Al-site Zn near the a-Al2O3/a-InGaZnO4 interface, 5.0 Å into the amorphous Al2O3 from interface 1, at a site bonded to 5 O
functional: HSE
remark: one site in one model; shallow levels aren't counted
preferred charge state for a Fermi level at the valence band top of amorphous InGaZnO4: 1 e
equilibrium charge state at EF = EC in a-InGaZnO4: -1 e

V_O + NH near the interface of a-SiO2 on a-InGaZnO4 (model no. 2), 1.3 Å into the amorphous InGaZnO4 from interface 2
functional: r²SCAN
remark: one site in one model; shallow levels aren't counted; the passivant doesn't stay bonded at the defect; the defect moves or rebonds away from this site; includes a wider rearrangement of the stack; a more oxidized form may be more stable
preferred charge state for a Fermi level at the valence band top of amorphous InGaZnO4: 6 e

Ga on Hf's site near the interface of amorphous HfO2 on amorphous InGaZnO4, 2.0 Å into the amorphous HfO2 from interface 2, at a site bonded to 6 O
functional: TASK
remark: one site in one model; shallow levels aren't counted
preferred charge state for a Fermi level at the valence band top of amorphous InGaZnO4: 1 e
equilibrium charge state at EF = EC in a-InGaZnO4: -1 e